When C2F4 in P2_1/c (at 6 GPa) is calculated with evGW0@r2SCAN, the computed band gap Eg is 9.69 eV.

When Pb3SSe2 in P-3m1 is calculated with PBEsol (remark: without LO-TO splitting), the ω_max(Γ) is 200 cm⁻¹.

We ran PBEsol on Pt5Ag in P-62m and found that its elastic tensor component C33 is 364.4 GPa, its elastic tensor component C44 is 40.89 GPa, its Poisson's ratio (Voigt–Reuss–Hill average) is 0.387, its polycrystalline P-wave velocity is 4.075 km s⁻¹, its polycrystalline shear wave velocity is 1.753 km s⁻¹ and its Debye temperature from elastic wave velocities is 237.4 K.

We ran MACE-MPA-0 (machine-learned potential) on RhCu2Al4 in Cmmm (remark: without LO-TO splitting) and found that its ω_max(Γ) is 346 cm⁻¹.

When ScTaO4 in Cmmm (+1% uniaxial strain along [010]) is calculated with PBEsol, the distance from Sc to its farthest first-shell neighbor is 2.171 Å and the average transverse strain is -0.119 %.

When Re4Fe7RhSi4 in P-43m is calculated with LDA (remark: doubtful: it includes the strain energy of another functional's geometry), the formation enthalpy is -0.11 eV atom⁻¹.

We ran PBEsol on pyrite-type GeN2 in Pa-3 (-2% uniaxial strain along [111]) and found that its median of the optical transition energies is 7.948 eV, its total energy per atom referenced to zero strain is 6.483 meV per atom and its tension-positive uniaxial stress is -11.81 GPa.

We ran GW (G0W0 from HSE06) on Ag3AuHg2O8 in P-1 and found that its computed lowest direct band-gap energy E_dir is 2.302 eV.

When SnC in P6_3mc (+0.8% uniaxial strain along [11-20]) is calculated with r²SCAN, the average transverse strain is -0.164 %.

We ran r²SCAN on Co8InSiAl6 in Fmmm (spins alternating (010) planes) and found that its net magnetization is 0.00 μB/atom.

We ran PBEsol on BeAu2SiTeSe3 in P1 and found that its volume per atom is 22.7 Å³/atom.

When LaYP2 in R-3m is calculated with PBEsol, the formation enthalpy is -1.61 eV atom⁻¹.

When HgCN2 in P21/c is calculated with LDA, the effective mass of electrons is 0.87 mₑ.

When Mg3NiO4 in Cmmm is calculated with LDA (remark: doubtful: it includes the strain energy of another functional's geometry), the formation enthalpy is -2.53 eV atom⁻¹.

We ran PBEsol on Nb8Co4SnSb3 in Cm and found that its ρ_calc is 8.858 g/cm^3, its ⟨dNN⟩ is 2.530 Å, its cell parameter a is 10.77 Å, its lattice parameter b is 7.367 Å, its unit-cell parameter c is 7.685 Å and its conventional unit-cell parameter β is 115.9 °.

When Hf2ZrS5Se in P3m1 is calculated with PET-OMAD-S+D3(BJ) (machine-learned potential), the softest optical mode frequency at q = 0 (negative if unstable) is 27.20 cm⁻¹.